Calculated properties

When GeSi2 (Imma) is calculated with DFT-HSE06, the theoretical E_g (direct) is 1.556 eV.
When VRbCl6 (F-43m) (with the lattice vectors of KVCl6) is calculated with MS2, the theoretical E_g (direct) is 1.184 eV.